crystal & space group & theory & remark & energy of mixing from W3Mo3B2P2 and W3Ta3B2P2 in the Amm2 structure [meV/atom] \\
\hline
W3Ta2MoB2P2 & Pm & TPSS & doubtful: it includes the strain energy of another functional's geometry & -6.759 \\